DFT results

Q: What does DFT (r2SCAN) give for monoclinic Lu6N5 (No. 12)?
A: The bulk modulus is 157 GPa.